First-principles data

We ran r2SCAN meta-GGA on Rh5Sb (Cmmm) and found that its mean atoms-in-molecules (AIM) basin volume for Rh is 14.5 Å³ and its mean atoms-in-molecules (AIM) basin volume for Sb is 15.1 Å³.
When terbium copper germanide (TbCu₂Ge₂) (I4/mmm, no. 139) is calculated with r2SCAN meta-GGA, the mean atoms-in-molecules (AIM) basin volume for Tb is 17.2 Å³, the mean atoms-in-molecules (AIM) basin volume for Cu is 14.0 Å³ and the mean atoms-in-molecules (AIM) basin volume for Ge is 19.1 Å³.
When Y₄MgZn₃ intermetallic (Pmmm, no. 47) is calculated with r2SCAN meta-GGA, the mean atoms-in-molecules (AIM) basin volume for Y is 19.0 Å³, the mean atoms-in-molecules (AIM) basin volume for Mg is 21.9 Å³ and the mean atoms-in-molecules (AIM) basin volume for Zn is 30.8 Å³.
When lithium bismuth fluoride (LiBiF₄) (I4₁/a, no. 88) is calculated with r2SCAN meta-GGA, the mean atoms-in-molecules (AIM) basin volume for Li is 3.1 Å³, the mean atoms-in-molecules (AIM) basin volume for Bi is 15.8 Å³ and the mean atoms-in-molecules (AIM) basin volume for F is 14.7 Å³.
When calcium germanide (Ca₃Ge) (Cmcm, no. 63) is calculated with r2SCAN meta-GGA, the mean atoms-in-molecules (AIM) basin volume for Ca is 21.6 Å³ and the mean atoms-in-molecules (AIM) basin volume for Ge is 54.4 Å³.
When K₂CdPb intermetallic (Cmcm, no. 63) is calculated with r2SCAN meta-GGA, the mean atoms-in-molecules (AIM) basin volume for K is 26.8 Å³, the mean atoms-in-molecules (AIM) basin volume for Cd is 41.5 Å³ and the mean atoms-in-molecules (AIM) basin volume for Pb is 60.0 Å³.
When stannite-type Cu₂HgSnSe₄ is calculated with r2SCAN meta-GGA, the mean atoms-in-molecules (AIM) basin volume for Cu is 15.6 Å³, the mean atoms-in-molecules (AIM) basin volume for Hg is 26.6 Å³, the mean atoms-in-molecules (AIM) basin volume for Sn is 22.4 Å³ and the mean atoms-in-molecules (AIM) basin volume for Se is 29.3 Å³.
We ran r²SCAN+rVV10 on strontium tin arsenide (Sr₂SnAs₂) (P4/mbm, no. 127) and found that its mean atoms-in-molecules (AIM) basin volume for Sr is 19.6 Å³, its mean atoms-in-molecules (AIM) basin volume for Sn is 35.7 Å³ and its mean atoms-in-molecules (AIM) basin volume for As is 31.1 Å³.